Calculated properties

C₄H₁₂F₄O₂Se₂Sn₂ (No. 2), at 1 GPa
functional: HSE06+D3(BJ)
conduction-band effective mass: 1.44 m0

Sb₇O₅F₁₁ (No. 5)
functional: PBEsol
remark: doubtful
conduction-band effective mass: 1.22 m0

carbon dioxide (No. 60), -0.75% biaxial strain in the (100) plane
functional: rVV10
conduction-band effective mass: 0.71 m0

Rb₂TeCl₄Br₂ (No. 139)
functional: PBEsol
conduction-band effective mass: 0.48 m0

AgIn2F7 (R-3m)
functional: PBEsol
conduction-band effective mass: 0.39 m0

calcium niobium oxide Ca₃Nb₂O₈ (No. 166)
functional: TASK
remark: doubtful
conduction-band effective mass: 1.86 m0

ordered Ge₀.₅Si₀.₅O₂ (No. 113), -0.8% biaxial strain in the (001) plane
functional: PBEsol
conduction-band effective mass: 0.34 m0

ordered Rb₀.₅K₂.₅P (No. 156)
functional: r2SCAN-L
conduction-band effective mass: 0.16 m0